Calculated properties

At the r2SCAN+rVV10 with HSE06 band edges level, V_Se in gamma-gallium(II) selenide (space group R3m, #160) (3a site at x = 0, y = 0, z = 0.48, growth conditions giving the lowest defect formation energy) (remark: further charges may be stable) shows a formation energy in the 0 charge state with the Fermi level at the valence band maximum of 1.73 eV, a formation energy in the -1 charge state with the Fermi level at the valence band maximum of 2.79 eV, a formation energy in the -2 charge state with the Fermi level at the valence band maximum of 4.14 eV and a formation energy in the -4 charge state with the Fermi level at the valence band maximum of 8.71 eV.
At the r2SCAN with HSE06 band edges level, Cl_O in K2NiF4-type distrontium titanate (lattice site 4e (0, 0, 0.16), growth environment where the defect forms most readily) (remark: further charges may be stable) shows a formation energy in the 0 charge state with the Fermi level at the valence band maximum of 0.96 eV.
According to r2SCAN with HSE06 band edges, Gd_Ca in C2A (space group Fmmm, #69) (in the growth limit that most favours this defect) has a formation energy in the +1 charge state with the Fermi level at the valence band maximum of -3.39 eV.
According to r2SCAN with HSE06 band edges, Cl_O in beta-silver vanadium trioxide (space group Cm, #8) (2a position, fractional coordinates 0.43, 0, 0.85, equilibrated with the crystal's decomposition phases) (remark: further charges may be stable) has a formation energy in the +1 charge state with the Fermi level at the valence band maximum of -0.32 eV.
According to r2SCAN with HSE06 band edges, Si_V in Ag2VO2(AsO4) (space group P-1, #2) (in the growth limit that most favours this defect) has a formation energy in the +2 charge state with the Fermi level at the valence band maximum of 2.51 eV, a formation energy in the 0 charge state with the Fermi level at the valence band maximum of 2.65 eV and a formation energy in the -1 charge state with the Fermi level at the valence band maximum of 3.97 eV.
At the r2SCAN with HSE06 band edges level, O on N's site in Ba2MgC6O6N6 (space group R-3) (in equilibrium with the phases into which the crystal would decompose) (remark: further charges may be stable) shows a formation energy in the +1 charge state with the Fermi level at the valence band maximum of -1.23 eV.
At the r2SCAN+rVV10 with HSE06 band edges level, interstitial Se in Sr4SeS3 (space group C2/m) (in the growth that favours it most) shows a formation energy in the +1 charge state with the Fermi level at the valence band maximum of 1.23 eV, a formation energy in the 0 charge state with the Fermi level at the valence band maximum of 1.61 eV and a formation energy in the -2 charge state with the Fermi level at the valence band maximum of 7.90 eV.
At the r2SCAN with HSE06 band edges level, S on O's site in HfAs8O18 (space group C2/c) (site 8f at 0.2 0.44 0.56, in the growth that favours it most) (remark: further charges may be stable) shows a formation energy in the +3 charge state with the Fermi level at the valence band maximum of 0.48 eV.
According to r2SCAN with HSE06 band edges, Hf_Cu in lanthanum copper hafnium nitride (LaCuHf2N4) (space group Cmcm, #63) (in equilibrium with the competing phases the host would decompose into) (remark: further charges may be stable) has a formation energy in the +3 charge state with the Fermi level at the valence band maximum of 0.85 eV.
According to r2SCAN with HSE06 band edges, W_Sb in double perovskite Ba2InSbO6 (in the growth limit that most favours this defect) (remark: further charges may be stable; Its formation energy is below zero at every Fermi level, so either the crystal takes up this defect in bulk, or a competing phase that would limit it isn't listed) has a formation energy in the +1 charge state with the Fermi level at the valence band maximum of -3.13 eV and a formation energy in the 0 charge state with the Fermi level at the valence band maximum of -0.52 eV.
At the r2SCAN with HSE06 band edges level, Cl_O in calcium nickel oxide (Ca4NiO6) (space group R-3c, #167) (in equilibrium with the competing phases the host would decompose into) (remark: further charges may be stable) shows a formation energy in the +1 charge state with the Fermi level at the valence band maximum of 0.63 eV and a formation energy in the -1 charge state with the Fermi level at the valence band maximum of 6.36 eV.
According to r2SCAN with HSE06 band edges, Al_Ti in barium platinum titanium oxide (Ba4PtTi2O10) (space group Cmce, #64) (in the growth limit that most favours this defect) has a formation energy in the 0 charge state with the Fermi level at the valence band maximum of 0.70 eV and a formation energy in the -1 charge state with the Fermi level at the valence band maximum of 1.56 eV.
According to r2SCAN with HSE06 band edges, Gd_In in IGZO (space group R3m, #160) (in the growth limit that most favours this defect) (remark: further charges may be stable) has a formation energy in the 0 charge state with the Fermi level at the valence band maximum of 0.69 eV.
At the r2SCAN with HSE06 band edges level, N_O in lithium gallium tungsten oxide (LiGaW2O8) (space group P2/c, #13) (4g (0.39, 0.12, 0.91), in the defect's most favourable growth limit) shows a formation energy in the +2 charge state with the Fermi level at the valence band maximum of -0.27 eV.
At the r2SCAN with HSE06 band edges level, Mn_Sb in double perovskite Sr2YSbO6 (in the growth limit that most favours this defect) shows a formation energy in the +2 charge state with the Fermi level at the valence band maximum of 0.74 eV, a formation energy in the +1 charge state with the Fermi level at the valence band maximum of 0.77 eV, a formation energy in the 0 charge state with the Fermi level at the valence band maximum of 1.71 eV and a formation energy in the -1 charge state with the Fermi level at the valence band maximum of 2.97 eV.
At the r2SCAN with HSE06 band edges level, Zn_i in cadmium zinc oxide (Cd2ZnO3) (space group Imm2, #44) (in the growth limit that most favours this defect) (remark: further charges may be stable) shows a formation energy in the +2 charge state with the Fermi level at the valence band maximum of -2.11 eV, a formation energy in the +1 charge state with the Fermi level at the valence band maximum of -0.90 eV and a formation energy in the 0 charge state with the Fermi level at the valence band maximum of 0.35 eV.
At the r2SCAN with HSE06 band edges level, Gd_Ga in ordered Ga0.2Al0.8P (space group Imm2, #44) (in the growth limit that most favours this defect) shows a formation energy in the 0 charge state with the Fermi level at the valence band maximum of 2.31 eV.
At the r2SCAN with HSE06 band edges level, Nb_Hf in lithium metahafnate (space group C2/c, #15) (in the growth limit that most favours this defect) shows a formation energy in the +1 charge state with the Fermi level at the valence band maximum of -3.45 eV, a formation energy in the 0 charge state with the Fermi level at the valence band maximum of 0.98 eV, a formation energy in the -1 charge state with the Fermi level at the valence band maximum of 5.79 eV, a formation energy in the -2 charge state with the Fermi level at the valence band maximum of 11.13 eV and a formation energy in the -3 charge state with the Fermi level at the valence band maximum of 17.27 eV.
At the r2SCAN with HSE06 band edges level, Nb_Hf in Hf2ON2 (space group I4/mmm, #139) (in the growth limit that most favours this defect) (remark: further charges may be stable) shows a formation energy in the +1 charge state with the Fermi level at the valence band maximum of -1.32 eV, a formation energy in the 0 charge state with the Fermi level at the valence band maximum of 1.11 eV and a formation energy in the -1 charge state with the Fermi level at the valence band maximum of 4.55 eV.
At the r2SCAN with HSE06 band edges level, Nb_Ti in Ti3O3N2 (space group Cm, #8) (2a position, fractional coordinates 0.73, 0, 0.89, equilibrated with the crystal's decomposition phases) (remark: further charges may be stable) shows a formation energy in the +1 charge state with the Fermi level at the valence band maximum of -2.12 eV.
At the r2SCAN+rVV10 with HSE06 band edges level, Mn_Ga in silver indium gallium selenide (Ag2InGaSe4) (space group I-4, #82) (in the growth limit that most favours this defect) (remark: further charges may be stable) shows a formation energy in the 0 charge state with the Fermi level at the valence band maximum of 0.56 eV and a formation energy in the -1 charge state with the Fermi level at the valence band maximum of 1.13 eV.
At the r2SCAN with HSE06 band edges level, Si_Al in β-aluminum trifluoride (defect on 8d at 0.25, 0.25, 0, under the growth conditions where it forms most easily) shows a formation energy in the +1 charge state with the Fermi level at the valence band maximum of -5.41 eV, a formation energy in the 0 charge state with the Fermi level at the valence band maximum of 3.76 eV and a formation energy in the -1 charge state with the Fermi level at the valence band maximum of 11.92 eV.
At the r2SCAN with HSE06 band edges level, La_Ba in Ba2Mg(BO3)2 (space group R-3m, #166) (in the growth limit that most favours this defect) shows a formation energy in the +1 charge state with the Fermi level at the valence band maximum of -3.21 eV, a formation energy in the 0 charge state with the Fermi level at the valence band maximum of 2.07 eV and a formation energy in the -1 charge state with the Fermi level at the valence band maximum of 7.84 eV.
According to r2SCAN with HSE06 band edges, v_V in V2O3(SeO4)2 (space group C2/c, #15) (in equilibrium with the competing phases the host would decompose into) has a formation energy in the +3 charge state with the Fermi level at the valence band maximum of -0.47 eV and a formation energy in the +2 charge state with the Fermi level at the valence band maximum of 0.69 eV.